Computed values

We ran r2SCAN on brannerite-type ZnV₂O₆ and found that its enthalpy of formation is -2.4 eV atom⁻¹.

When RuCo5Ni4 (Pm) is calculated with PBEsol, the enthalpy of formation is 0.0 eV atom⁻¹.

We ran PBEsol on Sc3Cu2 (P4/mmm) and found that its enthalpy of formation is -0.2 eV atom⁻¹.

We ran LDA on Ag2CdGeSe3Te (Cm) (remark: doubtful: it includes the strain energy of another functional's geometry) and found that its enthalpy of formation is -0.2 eV atom⁻¹.

We ran r2SCAN+SOC on Ti₄PdS₈ (I4̄m2) (remark: doubtful: it includes the strain energy of another functional's geometry) and found that its enthalpy of formation is -1.4 eV atom⁻¹.

We ran PBEsol on Li₂HPS₄ (P1) and found that its enthalpy of formation is -0.7 eV atom⁻¹.

When La6GeSe5 (C2/m) is calculated with PET-OMAD-S (machine-learned potential), the enthalpy of formation is -1.8 eV atom⁻¹.

When Hf3CuC (Cmcm) is calculated with PBEsol, the enthalpy of formation is -0.5 eV atom⁻¹.

When a sheet of CrGe₂F₆ (P1̄) (thickness 1 layer) is calculated with r2SCAN+rVV10, the enthalpy of formation is -2.3 eV atom⁻¹.

As measured, NiSe (phase not stated) has a formation enthalpy of -74.893 kJ/mol, or -0.38811 eV/atom. We ran LDA on NiSe (P3̄m1) (remark: doubtful: it includes the strain energy of another functional's geometry) and found that its enthalpy of formation is -0.3 eV atom⁻¹.

When Ti2Mo2CN (Imm2) is calculated with r2SCAN, the enthalpy of formation is -0.7 eV atom⁻¹.

We ran PET-OMAD-S (machine-learned potential) on Sn₂Se₃ (Pnma) and found that its enthalpy of formation is -0.4 eV atom⁻¹.